non-crystalline InGaZnO4 formed by cooling at 270 kelvin per picosecond, O atom (bonded to 1 In and 2 Ga at 1.86 to 2.12 Å), undefected host, quenched structure no. 6
functional: HSE06 on r2SCAN geometries
remark: such values missed their lab check; a learned potential made the glass
nuclear quadrupole coupling constant C_Q of ¹⁷O: 5.77 MHz